Relaxed structures from a DFT study of the gas-phase oxidative addition Mo(CO)5 + HBr → MoHBr(CO)5

They can include metastable forms and fragments. Learned potentials proposed many of the starting structures.

A free molecule (1 Br, 5 C, 1 H, 1 Mo and 5 O atoms, singlet), relaxed in ωB97X-D3(BJ):
13
pbc="F F F"
Mo -0.075 0.004 -0.075
Br -1.52 1.147 -1.909
C -1.892 -0.746 0.628
O -2.892 -1.14 0.987
C -0.614 1.688 1.041
O -0.94 2.602 1.625
C 0.199 -1.504 -1.493
O 0.329 -2.308 -2.28
C 1.499 0.921 -1.102
O 2.331 1.415 -1.691
C 1.269 -0.252 1.342
O 2.057 -0.388 2.168
H 0.249 -1.438 0.759

The reactants' complex (1 Br, 5 C, 1 H, 1 Mo and 5 O atoms, singlet), relaxed in ωB97X-D3(BJ):
13
pbc="F F F"
Mo -0.01 -0.082 0.049
C -1.524 -0.915 -0.889
O -2.41 -1.401 -1.438
C 0.271 -1.85 1.056
O 0.385 -2.855 1.587
C -0.36 1.643 -1.001
O -0.58 2.59 -1.602
C 1.249 -0.735 -1.437
O 1.919 -1.114 -2.281
C -1.296 0.555 1.521
O -2.041 0.893 2.317
Br 2.088 1.014 1.39
H 2.309 2.257 0.728

An intermediate (1 Br, 5 C, 1 H, 1 Mo and 5 O atoms, singlet), relaxed in ωB97X-D3(BJ):
13
pbc="F F F"
Mo 0.05 0.082 0.024
C -1.723 -0.686 -0.349
O -2.757 -1.137 -0.567
C 0.42 -1.575 1.166
O 0.566 -2.518 1.794
C -0.421 1.737 -1.13
O -0.711 2.629 -1.777
C 0.713 -0.862 -1.666
O 1.025 -1.406 -2.621
C -0.706 1.024 1.708
O -1.152 1.521 2.63
Br 2.534 1.289 0.576
H 2.163 -0.098 0.212

An intermediate (1 Br, 5 C, 1 H, 1 Mo and 5 O atoms, singlet), relaxed in ωB97X-V:
13
pbc="F F F"
Mo 0.039 0.08 0.023
C -1.735 -0.688 -0.349
O -2.771 -1.137 -0.566
C 0.416 -1.582 1.165
O 0.565 -2.525 1.792
C -0.436 1.739 -1.133
O -0.729 2.63 -1.779
C 0.707 -0.866 -1.671
O 1.021 -1.411 -2.625
C -0.718 1.024 1.71
O -1.166 1.523 2.631
Br 2.601 1.294 0.582
H 2.209 -0.081 0.22
